Calculated properties

Task: estimate the GGA-PBEsol result for In4Se3 (space group Pnnm).
Answer: total magnetic moment per atom 0.0 Bohr magnetons per atom

Task: estimate the r²SCAN+D4 result for BiCdO2Cl (space group P2_1/m).
Answer: computed Eg 3.5 eV

Task: estimate the linear response in r²SCAN result for La3Ni4Ge4 (space group Immm).
Answer: e-ph coupling parameter λ from the r²SCAN meta-GGA 0.65

Task: estimate the r²SCAN+D4 result for LiZrSb (space group P4/nmm).
Answer: ħω_p (largest principal component) 3.13 eV, ρλ figure of merit 29.7 10⁻¹⁶ Ω m², minimum ρλ over the transport axes 23.1 10⁻¹⁶ Ω m² and ρ0λ along the worst transport axis 34.7 10⁻¹⁶ Ω m²